AM05 run on Rb2KAsF6 (#225) finished: mh* (harmonic average over directions) = 1.960 mₑ
PBE0@PBE run on Li2GaAlO4 (#12) finished: calculated band-gap energy = 6.98 eV